Computed values

r2SCAN predicts that rhombohedral titanium niobium nitride TiNbN₂ (space group R-3m, #166) has a density of 6.94 g/cm³, an energy above competing phases of 98 meV/atom, a cohesive energy of 6.71 eV/atom and a states at Fermi level of 0.41 per eV per atom.